Computed values

| compound | space group | case | expt. | method | result |
|---|---|---|---|---|---|
| AgCd2GaSe4 | I-42m | - | AgCd2GaSe4 (phase not stated): band gap = 1.74 eV (77 K, approximate value) | HSE06 | calculated max. energy gap near E_F 1.409 eV; calculated occupied-unoccupied gap 1.409 eV |
| Sr2PtIn6 | P-3m1 | - | - | PET-OMat-S (machine-learned potential) | average volume per atom 26.9 Å³/atom |
| ZrGe3 (001) surface | Cmcm | 11.5 Å film | - | HISS | vacuum work function 4.42 eV |
| ZrV2Ru3 | P4/mmm | - | - | PBEsol | formation energy -0.33 eV per atom |